First-principles data

Compound & Case & Method & Zero-point correction to the activation barrier [eV] & Zero-point correction to the reaction energy (to the separated products) [eV] \\
\hline
H-terminated Si(111) (one H per surface Si atom) & etch step (*Si)GeCl3 → *SiCl + GeCl2(g) (GeCl2 leaving), 1.15 nm² surface cell & r2SCAN+rVV10 & -0.03 & -0.04 \\